Calculated properties

Q: What does PBEsol on HSE06 geometries give for the Va_{As}-Zn_{Ga} associate in GaAs (gallium monoarsenide) (charge -1, spin 1/2, about Cs symmetry, nucleus: As with 4 Ga at 2.44 to 2.52 Å, 5.96 Å from the atom with the most spin, mean of 2 alike) (remark: this charge is never the stable one)?
A: The eQV_zz/h at the ⁷⁵As nucleus is 27.4 MHz and the integrated spin magnetization in the atom's Voronoi volume is 0.025 electrons.

Q: What does r2SCAN on HSE06 geometries give for As on Si's site next to Hf on Si's site in alpha-quartz SiO2 in P3221 (charge 0, spin 1/2, about C1 symmetry, nucleus: As with 4 O at 1.72 to 1.86 Å, part of the defect and with the most spin) (remark: this charge is never the stable one)?
A: The eQV_zz/h at the ⁷⁵As nucleus is -105 MHz and the integrated spin magnetization in the atom's Voronoi volume is 0.424 electrons.